Simulation summary

We ran r2SCAN+U on NiO2F (C222_1, orthorhombic) (T/K = 300) and found that its frequency below which heat is carried in 100 nm grains (50%) is 86 cm-1 and its frequency below which heat is carried in 100 nm grains (90%) is 261 cm-1.

When InCrCl6 (C2) (at 300 K) is calculated with r2SCAN+U+rVV10, the frequency below which heat is carried in 100 nm grains (50%) is 47 cm-1 and the frequency below which heat is carried in 100 nm grains (90%) is 91 cm-1.

We ran r2SCAN+rVV10 on ordered Sc2Te2.5Se0.5 (C2/m, monoclinic) (T/K = 300) and found that its frequency below which heat is carried in 100 nm grains (50%) is 52 cm-1 and its frequency below which heat is carried in 100 nm grains (90%) is 128 cm-1.

We ran r2SCAN meta-GGA on In4Bi2S9 (P-3c1, trigonal) (T/K = 300) and found that its frequency below which heat is carried in 100 nm grains (50%) is 38 cm-1 and its frequency below which heat is carried in 100 nm grains (90%) is 115 cm-1.

We ran r2SCAN meta-GGA on NaLiSe (Pnma) (at 300 K) and found that its frequency below which heat is carried in 100 nm grains (50%) is 76 cm-1 and its frequency below which heat is carried in 100 nm grains (90%) is 117 cm-1.

When PdAs2F12 (P-1, triclinic) (T/K = 300) is calculated with r2SCAN+rVV10, the frequency below which heat is carried in 100 nm grains (50%) is 45 cm-1 and the frequency below which heat is carried in 100 nm grains (90%) is 184 cm-1.

When InY2SbO7 (Imma, orthorhombic) (T/K = 300) is calculated with r2SCAN meta-GGA, the frequency below which heat is carried in 100 nm grains (50%) is 78 cm-1 and the frequency below which heat is carried in 100 nm grains (90%) is 364 cm-1.

We ran r2SCAN meta-GGA on TiFeIrAl (F-43m) (at 300 K) and found that its frequency below which heat is carried in 100 nm grains (50%) is 118 cm-1 and its frequency below which heat is carried in 100 nm grains (90%) is 301 cm-1.

We ran r2SCAN+U on Ni2ZrSnO6 (R3) (at 300 K) and found that its frequency below which heat is carried in 100 nm grains (50%) is 95 cm-1 and its frequency below which heat is carried in 100 nm grains (90%) is 226 cm-1.

When Ba2AuP (Fm-3m) (at 300 K) is calculated with r2SCAN+rVV10, the frequency below which heat is carried in 100 nm grains (50%) is 64 cm-1 and the frequency below which heat is carried in 100 nm grains (90%) is 113 cm-1.

We ran r2SCAN meta-GGA on AlSr2O3F (P4/nmm, tetragonal) (T/K = 300) and found that its frequency below which heat is carried in 100 nm grains (50%) is 108 cm-1 and its frequency below which heat is carried in 100 nm grains (90%) is 476 cm-1.

We ran r2SCAN+rVV10 on FeBiBa2S5 (Pnma, orthorhombic) (T/K = 300) and found that its frequency below which heat is carried in 100 nm grains (50%) is 33 cm-1 and its frequency below which heat is carried in 100 nm grains (90%) is 89 cm-1.

We ran r2SCAN+U on NiZnP2O7 (P-1, triclinic) (T/K = 600) and found that its frequency below which heat is carried in 100 nm grains (50%) is 76 cm-1 and its frequency below which heat is carried in 100 nm grains (90%) is 375 cm-1.

We ran r2SCAN+rVV10 on GdKTe4 (P4/nbm, tetragonal) (T/K = 300) and found that its frequency below which heat is carried in 100 nm grains (50%) is 41 cm-1 and its frequency below which heat is carried in 100 nm grains (90%) is 89 cm-1.

When monoclinic SiP2O7 (T/K = 300) is calculated with r2SCAN meta-GGA, the frequency below which heat is carried in 100 nm grains (50%) is 145 cm-1 and the frequency below which heat is carried in 100 nm grains (90%) is 392 cm-1.

When Sr4HfZr3O12 (P-1) (at 600 K) is calculated with r2SCAN meta-GGA, the frequency below which heat is carried in 100 nm grains (50%) is 70 cm-1 and the frequency below which heat is carried in 100 nm grains (90%) is 346 cm-1.

When AlSe (P6_3/mmc, hexagonal) (T/K = 600) is calculated with r2SCAN+rVV10, the frequency below which heat is carried in 100 nm grains (50%) is 82 cm-1 and the frequency below which heat is carried in 100 nm grains (90%) is 119 cm-1.

We ran r2SCAN meta-GGA on ordered CuIn0.5Al0.5S2 (I-4, tetragonal) (T/K = 300) and found that its frequency below which heat is carried in 100 nm grains (50%) is 47 cm-1 and its frequency below which heat is carried in 100 nm grains (90%) is 71 cm-1.

We ran r2SCAN meta-GGA on MgTeO4 (P2_1/c, monoclinic) (T/K = 300) and found that its frequency below which heat is carried in 100 nm grains (50%) is 122 cm-1 and its frequency below which heat is carried in 100 nm grains (90%) is 277 cm-1.

When ordered Mg0.4Cd0.2Zn0.4Se (Imm2, orthorhombic) (T/K = 300) is calculated with r2SCAN+rVV10, the frequency below which heat is carried in 100 nm grains (50%) is 52 cm-1 and the frequency below which heat is carried in 100 nm grains (90%) is 115 cm-1.

When NiTe6O13 (R-3, rhombohedral) (T/K = 300) is calculated with r2SCAN+U, the frequency below which heat is carried in 100 nm grains (50%) is 35 cm-1 and the frequency below which heat is carried in 100 nm grains (90%) is 195 cm-1.

When AlGaCaSe4 (P4/nbm, tetragonal) (T/K = 600) is calculated with r2SCAN+rVV10, the frequency below which heat is carried in 100 nm grains (50%) is 56 cm-1 and the frequency below which heat is carried in 100 nm grains (90%) is 183 cm-1.

We ran r2SCAN meta-GGA on Al5AgS8 (F-43m, cubic) (T/K = 300) and found that its frequency below which heat is carried in 100 nm grains (50%) is 105 cm-1 and its frequency below which heat is carried in 100 nm grains (90%) is 243 cm-1.

When tetragonal LaOF (P4/nmm, tetragonal) (T/K = 600) is calculated with r2SCAN meta-GGA, the frequency below which heat is carried in 100 nm grains (50%) is 100 cm-1 and the frequency below which heat is carried in 100 nm grains (90%) is 347 cm-1.

When AlScO3 (P2_1/m, monoclinic) (T/K = 300) is calculated with r2SCAN meta-GGA, the frequency below which heat is carried in 100 nm grains (50%) is 151 cm-1 and the frequency below which heat is carried in 100 nm grains (90%) is 344 cm-1.

When ordered Sr3.5Ca0.5PtO6 (R32, rhombohedral) (T/K = 300) is calculated with r2SCAN meta-GGA, the frequency below which heat is carried in 100 nm grains (50%) is 73 cm-1 and the frequency below which heat is carried in 100 nm grains (90%) is 153 cm-1.

We ran r2SCAN meta-GGA on RhCuSiS4 (Imma, orthorhombic) (T/K = 600) and found that its frequency below which heat is carried in 100 nm grains (50%) is 79 cm-1 and its frequency below which heat is carried in 100 nm grains (90%) is 211 cm-1.

When BaGeP2 (I-42d) (at 300 K) is calculated with r2SCAN+rVV10, the frequency below which heat is carried in 100 nm grains (50%) is 49 cm-1 and the frequency below which heat is carried in 100 nm grains (90%) is 149 cm-1.

We ran r2SCAN meta-GGA on ZnCa3ON2 (P4/mmm, tetragonal) (T/K = 300) and found that its frequency below which heat is carried in 100 nm grains (50%) is 117 cm-1 and its frequency below which heat is carried in 100 nm grains (90%) is 320 cm-1.

We ran r2SCAN+rVV10 on BaAl2Se2S2 (Cccm) (at 300 K) and found that its frequency below which heat is carried in 100 nm grains (50%) is 54 cm-1 and its frequency below which heat is carried in 100 nm grains (90%) is 170 cm-1.

When ordered Mg0.25Zn0.75CO3 (R-3, rhombohedral) (T/K = 300) is calculated with r2SCAN meta-GGA, the frequency below which heat is carried in 100 nm grains (50%) is 94 cm-1 and the frequency below which heat is carried in 100 nm grains (90%) is 249 cm-1.

We ran r2SCAN meta-GGA on TiNd2O5 (Pnma, orthorhombic) (T/K = 300) and found that its frequency below which heat is carried in 100 nm grains (50%) is 74 cm-1 and its frequency below which heat is carried in 100 nm grains (90%) is 260 cm-1.